ZrHfSe2Te2 (P2/m, no. 10); vdW-DF3-opt1; calculated energy gap 0.0 eV
Ag2In2GaSn3 (C222, no. 21), +2% biaxial strain in the (100) plane; HSE06 (remark: doubtful: it relaxed to a cell whose proportions differ from the given one's by over 8%); calculated energy gap 0.0 eV
RhPdAs (P-62m, no. 189), +2% uniaxial strain along [0001]; r²SCAN; calculated energy gap 0.0 eV
Pb3S2Te (C2/m), Immm order; optPBE-vdW; calculated energy gap 0.4 eV
FeBi3O7 (C2221, no. 20); rMS-RPBEl (remark: not the ground state); calculated energy gap 0.0 eV
germanium-III; SCAN+rVV10; calculated energy gap 0.6 eV
Mg2Ge3ZnS6 (P2/m, no. 10); PBEsol; calculated energy gap 0.0 eV
LiTaRuSi (F-43m, no. 216); r2SCAN0; calculated energy gap 1.9 eV
Ag2NiGeSe4 (I-4), no spin; LDA; calculated energy gap 0.0 eV
LaPdIn2Si (I4mm, no. 107), +1.8% shear strain between [001] and [100]; MVS; calculated energy gap 0.0 eV
C26H16S2 (P2/c); HSE06+D3(BJ); calculated energy gap 3.2 eV
Ba2Na2Te2Se (C2/m); sX-LDA; calculated energy gap 2.2 eV
Ti3VAu2 (Cm, no. 8); r²SCAN; calculated energy gap 0.0 eV
CuAg3Hg2Si2S8 (P1); M06-HF; calculated energy gap 7.0 eV
TiCoCuNi (F-43m); HSE06; calculated energy gap 0.0 eV
C18H12F4 (P-1, no. 2); GLLB-SC; calculated energy gap 2.4 eV
Li2YScTe4 (P-1); PBEsol (remark: doubtful: the gap is so narrow that the bands may be crossed or inverted); calculated energy gap 0.0 eV
C11H12FIN4O3 (P1, no. 1); rVV10 (remark: doubtful: the cell isn't fully relaxed); calculated energy gap 2.8 eV
Mg2ZnHg4Te7 (R3m, no. 160); HSE06; calculated energy gap 0.6 eV
Pb2STe (C2/m); r2SCAN+rVV10; calculated energy gap 0.9 eV
sodium lanthanum oxide (I41/amd, no. 141); r²SCAN; calculated energy gap 3.8 eV
Ti2IrPtNi2Ga2 (P-4m2, no. 115); SOGGA; calculated energy gap 0.0 eV
HfTaW2C4 (C2/m), +1.6% biaxial strain in the (001) plane; vdW-DF-cx; calculated energy gap 0.0 eV
BaSrAg2Sb2 (P-3m1); HSEsol; calculated energy gap 0.4 eV